Simulation summary

Crystal; Symmetry; System; Method; Result
Hf2ZrSnSe8; P2/m; Cl substituting for Se (site 2 of 4), 1 in 16; optB88-vdW; N(E) within ~0.4 eV of EF 0.148 states/eV per atom
MgInBr3 (010) surface; #62; 7.8 Å thin film; AM05; calculated direct gap Eg,dir 3.364 eV
CuNbO3; P-1; (010) surface, 13.5 Å film; PBEsol; electron affinity χ 4.30 eV
Sr3Ga3Ge2TaO14; #150; Fe incorporated on the Ge sublattice, substituted fraction x = 1/4; r2SCAN+rVV10; energy of substitution 2.40 eV